Si3C [Imm2] by WC (remark: doubtful: it includes the strain energy of another functional's geometry) => mixing energy relative to Si and C in the P63/mmc structure 130.0 meV per atom